(110)-oriented silicon with hydrogen surface termination outside the reaction site, band of the bend of H bonded to two Si (one mode per cell) at the reacting site after the step SiH2Cl* → SiH* + HCl(g) (at two bonded surface atoms (Si-SiH2Cl and Si-H)), A_cell = 1.3 nm²
functional: r2SCAN+rVV10
remark: the product may have lower forms
band position (harmonic approximation): 683 cm-1
ω_harm (D in place of H): 488 cm-1